BiSbTe3 (R3m, #160), two-dimensional (2D) nanosheet, 3 layers | r2SCAN+D3(BJ) (remark: doubtful) | ionization potential 4.73 eV
NbSSe (R3m), sheet, 2 layers | PBE+D3(BJ) | cleavage energy 0.59 J/m²
intermetallic Al2Cu (P2/m, #10) | PBEsol | lattice constant a 4.704 Å | lattice constant b 2.769 Å | lattice constant c 6.546 Å
magnesium nickel carbide Mg3NiC4 (Immm, #71), (0 1 0)-oriented surface, 4.3 Å film | SevenNet-0 (machine-learned potential) | surface energy 0.91 J/m²